DFT results

[r²SCAN, from the optical spectrum] calcium scandium selenide CaSc₂Se₃ [P3̄m1]: Drude plasma frequency = 3.04 eV
[r2SCAN meta-GGA] scandium manganese palladium antimonide ScMnPd₂Sb₂ [P4̄m2]: elastic shear modulus = 38 GPa, Young's modulus = 101 GPa
[r²SCAN, intrinsic part, bands filled at 300 K] IrAgPb₂ intermetallic [Fm3̄m]: r²SCAN intrinsic SHC for a spin current polarized along its flow direction = 0 ħ/e S/cm, spin-Hall conductivity (SHC) at the r²SCAN level = 1028 ħ/e S/cm
[AMSET (on r²SCAN's bands)] Ge₂HgO₅ [Pbam], wavelength: 355, thickness: 2000, diameter: 80, bias: 5, gap: HSE06, bands: semilocal, hole mobility: 12.3 (remark: with an input set by hand): electron mobility in the photodiode = 239.6 cm²/(V s)
[HSE06 hybrid DFT] O₁₀Te₂Ti₃ [P1̄]: magnetic moment per atom = 0.00 μB/atom
[DFT (PBEsol)] Zr2NbVZn [I4mm]: formation energy per atom = -0.07 eV per atom
[r2SCAN meta-GGA] Au₆Ge₃P₁₂Si₆Sn (112̄0) [R3m]: WF = 4.96 eV
[r2SCAN meta-GGA] titanium sulfide Ti₃S₄ [P6₃/m]: V/N = 18.9 Å³/atom